r2SCAN run on Ba2Ag2Au (C2/m) finished: lightness in the CIE L*a*b* color space = 77, color coordinate a* = 3, b* = 4, chroma in the CIE L*a*b* colour space = 5
r2SCAN run on monoclinic Ga₃PdSc₆ (P2₁/m) finished: magnetic moment per atom = 0.16 μ_B/atom
r2SCAN run on triclinic WCrLi₄Po₂O₁₂ (P1) finished: average net Bader charge per Li atom = 0.90 e, average net Bader charge per Cr atom = 2.23 e, average net Bader charge per W atom = 3.12 e, average net Bader charge per Po atom = 2.41 e, average net Bader charge per O atom = -1.15 e
r2SCAN run on SrEuCl2F2 (P4mm) finished: E above hull = 0.0 meV atom⁻¹, E_coh = 4.94 eV per atom, ρ_calc = 4.92 g/cc
r²SCAN+rVV10 run on monoclinic InLaBaSe₄ (P2₁/m) finished: electron effective mass for density of states calculations = 0.52 m₀, conduction-band effective DOS at 300 K = 9.5e+18 per cm³, energy separation to the next conduction band = 0.88 eV, effective mass (holes) = 0.62 m₀, density-of-states mass m_d* for holes = 1.2 m₀, effective density of states in the valence band at 300 K = 3.4e+19 per cm³
r2SCAN run on hexagonal AuLi₁₀N₃ (P6̄m2) finished: electron effective mass m* = 0.21 m₀
r2SCAN run on orthorhombic Ga₂Zn₄Y (Cmmm) finished: absorption cross section per unit volume of a small sphere in water from 400 to 700 nm = 11 μm²/μm³, absorption cross section per unit volume of a small sphere in water from 700 to 1350 nm = 4.9 μm²/μm³
r2SCAN run on marcasite-type RuSb₂ (Pnnm) finished: electron effective mass m* = 0.74 m₀
r²SCAN+rVV10 run on tetragonal HgGeSb₂ (I4̄2d) finished: PDOS(E_F) of mercury 5d orbitals per eV per atom of Hg = 0.003, PDOS(E_F) of germanium 4s orbitals per eV per atom of Ge = 0.006, PDOS(E_F) of germanium 4p orbitals per eV per atom of Ge = 0.009, PDOS(E_F) of antimony 5s orbitals per eV per atom of Sb = 0.002, PDOS(E_F) of antimony 5p orbitals per eV per atom of Sb = 0.031
r2SCAN run on monoclinic Zn₂Pt₈Ge (C2/m) finished: (ρλ)_max (worst transport axis) = 18.4 ×10⁻¹⁶ Ω m²
r2SCAN run on tetragonal Au₂ScCa₂ (P4/mbm) finished: reflectivity for light of wavelength 450 nm = 66 %, reflectivity for light of wavelength 550 nm = 62 %, reflectivity for light of wavelength 633 nm = 63 %, reflectivity for light of wavelength 650 nm = 64 %
r2SCAN run on cubic U₃PbCs₄O₁₂ (Im3̄m) finished: calculated E_g = 2.17 eV